DFT results

Calculations on Fe6Sn2GeSi3 (P-6m2, no. 187) with DFT (LDA) (remark: doubtful: it includes the strain energy of another functional's geometry) yield an energy of mixing ΔE_mix (reference states: Fe2GeSi and Fe2SnSi, both in space group P-6m2) of -20.27 meV per atom.